First-principles data

Task: estimate the r²SCAN result for the (310) face of Hf4WN4 [I4/m, #87].
Answer: work function 2.73 eV

Q: What does r²SCAN give for the (331) surface of Ni2MnAl [Fm-3m]?
A: The work function is 4.39 eV.

Q: What does r²SCAN give for the (10-11) face of HfZr2 [P6/mmm, #191]?
A: The work function is 3.85 eV.

Task: estimate the r²SCAN result for the (112) surface of NbCuSi2 [P4/nmm].
Answer: work function 4.68 eV

Task: estimate the r²SCAN result for the (100) surface of orthorhombic CaVO3 [Pnma].
Answer: work function 4.08 eV

Q: What does r2SCAN+rVV10 give for the (110) face of ZrNb2H6 [Immm, #71]?
A: The work function is 4.20 eV.

Task: estimate the r²SCAN result for the (11-20) face of NiAs-type PtSn [P63/mmc, #194].
Answer: work function 4.64 eV

Q: What does r²SCAN give for the (100) face of GdIrSi3 [I4mm, #107]?
A: The work function is 4.26 eV.

Q: What does r2SCAN+rVV10 give for the (211) face of Cs2HgAsBr6 [Fm-3m, #225]?
A: The work function is 4.74 eV.

Task: estimate the r²SCAN result for the (111) face of U2NiGe2 [C2/m, #12].
Answer: work function 3.69 eV

Q: What does r²SCAN give for the (31-1) face of Pd4AuB [C2/m, #12]?
A: The work function is 4.88 eV.

Q: What does r2SCAN+rVV10 give for the (11-20) face of Pd2In3 [P-3m1, #164]?
A: The work function is 4.54 eV.